Computed values

compound & system & method & remark & result \\
\hline
breaking of the Mo-O bond in a cluster model of MoO$_{3}$, MoO$_{2}$(OH)-OMoO$_{2}$OH, on reaction with HF in the aqueous phase & 1 M etchant, 3 more waters treated explicitly, bond from the metal to the incoming group forms first & DLPNO-CCSD(T)/CBS//B3LYP-D4 plus ωB97M-V/SMD solvation & this method missed its lab check; includes the metal's uptake of water; the metal may hold too few waters; forms with a further bridge, which can be much lower, were left out & Gibbs free energy of the reactant complex relative to the separated reactants at 25 °C 32.6 kJ mol⁻¹; Gibbs free energy of the first transition state (Mo-F bond formation and H transfer) relative to the separated reactants at 25 °C 32.3 kJ mol⁻¹; relative free energy of the pre-cleavage intermediate carrying a new non-aqua ligand on the metal (25 °C, sum of isolated reactants set to zero) -27.3 kJ mol⁻¹; free energy of the second transition state (Mo–O bond breaking) relative to the isolated reactants at 25 °C 60.3 kJ mol⁻¹; Gibbs free energy of the product complex relative to the separated reactants at 25 °C 45.3 kJ mol⁻¹ \\
Si-N bond breaking by H2O (aqueous, Si3N4 cluster model Si(NHSiH$_{3}$)$_{2}$(NH$_{2}$)-NH$_{2}$) & pure water, 3 explicit water molecules added, via the associative pathway & r2SCAN-D4/SMD//B3LYP-D4 & this method missed its lab check & Gibbs free energy of the reactant complex relative to the separated reactants at 25 °C 8.4 kJ mol⁻¹; first transition-state free energy referenced to the reactants at infinite separation (silicon–oxygen bond formation, 25 °C) 69.7 kJ mol⁻¹; relative Gibbs energy of the intermediate adduct (25 °C, separated reactants taken as zero) -13.5 kJ mol⁻¹; free energy of the second transition state (Si–N bond breaking) relative to the isolated reactants at 25 °C -8.4 kJ mol⁻¹; Gibbs free energy of the product complex relative to the separated reactants at 25 °C -45.9 kJ mol⁻¹ \\